Computed values

| Crystal | System | Method | Remark | Estimated asymptotic outward kinetic energy of Ga for an initial recoil energy of 15.05 eV [eV] |
|---|---|---|---|---|
| GaN(0001), with three F for every four top Ga atoms | recoil ejection of Ga from the surface, kick along the outward normal to the Ga atom, which has 3 Ga-N and 2 Ga-F bonds to the surface and lies 1.78 Å below the highest atom, 1.05 nm² cell at 0 K | r2SCAN molecular dynamics | not checked against measurements | 1.43 |